1. Fe4N (space group No. 221), O substituting for N, 12.5% O-doped: DFT (PBE) density of electronic states g(E) within roughly 0.4 eV on either side of the Fermi level 0.945 states/eV per atom, degree of spin polarisation around EF -49.66 %, net spin magnetic moment per cell 78.36 μ_B, maximum spin magnetic moment on a single atom 2.908 μ_B
2. SnZrTe4 (space group No. 10), freestanding sheet, number of layers: 2: LDA (VWN) density of electronic states g(E) within roughly 0.2 eV on either side of the Fermi level 0.393 states/eV per atom